DFT results

At the r2SCAN+rVV10 level, the reaction O-H* + MgCp2 → O-Mg(C5H5)* + CpH (first ligand exchange) on OH-terminated amorphous SiO2 (4.1 OH nm⁻²) (1.45 nm² cell) (remark: not checked against measurements; a ligand has slipped in that state; one patch of a glass that a learned potential made; the reference surface relaxed to a lower form) shows a reactant adsorption energy (negative if bound) of -1.14 eV.